Sr2TiSnO6 (P4/m, #83), -2.25% biaxial strain in the (110) plane by DFT (PBE) (remark: doubtful) → maximum first-shell bond length around titanium 1.995 Å
ZrTiN2 (C2/m), -3% uniaxial strain along [001] by r2SCAN meta-GGA → maximum first-shell bond length around titanium 2.236 Å, mean transverse normal strain 0.819 %